DFT results

[r2SCAN+rVV10] adsorbed BCl3 on the clean p(2×2)-reconstructed Si0.5Ge0.5(100) surface with buckled dimers, coverage 0.82 per nm², reacted: split into BCl2 (on Ge) and Cl (on Si), 1 B-Cl bond opened (remark: this method missed its lab check; one random arrangement of the alloy; other products may be lower): reactive adsorption energy E_ads vs. gas-phase adsorbate (more negative = stronger binding) = -1.96 eV
[r2SCAN+rVV10] HF adsorbed on the clean α-Al2O3(1-102) surface, coverage 0.82 per nm², reacted: split into F (on Al) and H (on O), 1 F-H bond opened (remark: not checked against measurements): reactive adsorption energy E_ads vs. gas-phase adsorbate (more negative = stronger binding) = -2.25 eV